When HN(CH3)2(ads) on Ni2Al3(10-11) with Al termination is calculated with detailed balance with unit sticking on r²SCAN+rVV10//rev-vdW-DF2 (remark: the same calculation in rev-vdW-DF2 missed its lab check on binding energies), the log10 k_des (s⁻¹) at 200 °C is 2.7, the log10 k_des (s⁻¹) at 300 °C is 5.1 and the log10 k_des (s⁻¹) at 400 °C is 6.8.
When Al(CH3CH(CH2)CH3)2Cp on the Al-terminated NiAl(100) slab is calculated with detailed balance with unit sticking on rev-vdW-DF2 (remark: this method missed its lab check on binding energies; a bond is so stretched that an adsorbate may be little more than its pieces; an adsorbate's ring lies on the surface, and has nearly left its metal), the log10 k_des (s⁻¹) at 200 °C is -11.4, the log10 k_des (s⁻¹) at 300 °C is -5.8 and the log10 k_des (s⁻¹) at 400 °C is -1.9.
When Al(CH3O)I2/D0_23-ZrAl3(110) (Al-terminated) is calculated with detailed balance with unit sticking on RPBE//rev-vdW-DF2 (remark: the same calculation in rev-vdW-DF2 missed its lab check on binding energies), the log10 k_des (s⁻¹) at 200 °C is -1.4, the log10 k_des (s⁻¹) at 300 °C is 2.0 and the log10 k_des (s⁻¹) at 400 °C is 4.3.
We ran detailed balance with unit sticking on r²SCAN+rVV10//rev-vdW-DF2 on SiF2(CH3)2 adsorbed on Pt(111) (remark: the same calculation in rev-vdW-DF2 missed its lab check on binding energies) and found that its log10 k_des (s⁻¹) at 200 °C is 10.3, its log10 k_des (s⁻¹) at 300 °C is 11.1 and its log10 k_des (s⁻¹) at 400 °C is 11.7.
When C6H6* on TiSi2(131) (C54 phase, Si/Ti termination, cell with a < b < c) is calculated with detailed balance with unit sticking on r²SCAN+rVV10//rev-vdW-DF2 (remark: the same calculation in rev-vdW-DF2 missed its lab check on binding energies), the log10 k_des (s⁻¹) at 200 °C is 1.9, the log10 k_des (s⁻¹) at 300 °C is 4.4 and the log10 k_des (s⁻¹) at 400 °C is 6.2.